First-principles data

We ran r²SCAN with HSE06 band edges on Vac(Rb) in RbZn2(BO3)Cl2 [No. 155] (in the growth that favours it most) and found that its E_form (EF at midgap) is 0.41 eV.
When Ni(Zn) in ZnGa2GeN4 [No. 121] (in equilibrium with the phases into which the crystal would decompose) is calculated with r²SCAN with HSE06 band edges (remark: further charges may be stable), the E_form (EF at midgap) is 2.66 eV.
When Al on Cu's site in Cu2Al2Te3Se [C2] (in the growth that favours it most) is calculated with r²SCAN+rVV10 with HSE06 band edges (remark: further charges may be stable), the E_form (EF at midgap) is 2.28 eV.
We ran r²SCAN+rVV10 with HSE06 band edges on Vac(Sb) in BiSb3Te6 [No. 11] (site 2e at 0.58 0.25 0.64, in the growth that favours it most) (remark: further charges may be stable) and found that its E_form (EF at midgap) is 0.10 eV.
We ran r²SCAN with HSE06 band edges on La(Ba) in BaCu6Ge2S8 [No. 57] (in the growth that favours it most) (remark: further charges may be stable) and found that its E_form (EF at midgap) is 0.87 eV.
When As(P) in o-SiP (site 4a at 0 0.0 0.64, in the growth that favours it most) is calculated with r²SCAN+rVV10 with HSE06 band edges, the E_form (EF at midgap) is -0.01 eV.
We ran r²SCAN with HSE06 band edges on Mg(i) in calcium titanate-type MgAl2O4 (in the growth that favours it most) (remark: further charges may be stable) and found that its E_form (EF at midgap) is 4.80 eV.
We ran r²SCAN with HSE06 band edges on N(Se) in stannite CuZn2GaSe4 (in the growth that favours it most) and found that its E_form (EF at midgap) is 2.16 eV.
When O on Sb's site in K6Na3GaSb4 [P63/mmc] (site 6h at 0.48 0.96 0.25, in the growth that favours it most) is calculated with r²SCAN+rVV10 with HSE06 band edges, the E_form (EF at midgap) is 1.66 eV.
When Pr on Ca's site in BaCaZnP2 [Cmc21] (in the growth that favours it most) is calculated with r²SCAN+rVV10 with HSE06 band edges, the E_form (EF at midgap) is 0.19 eV.
We ran r²SCAN with HSE06 band edges on La on Ca's site in Sr4CaO5 [I4/m] (in the growth that favours it most) (remark: further charges may be stable) and found that its E_form (EF at midgap) is -1.71 eV.
When La on Ca's site in Ca3AlN3 [P21/c] (site 4e at 0.08 0.14 0.15, in the growth that favours it most) is calculated with r²SCAN with HSE06 band edges (remark: further charges may be stable), the E_form (EF at midgap) is 0.27 eV.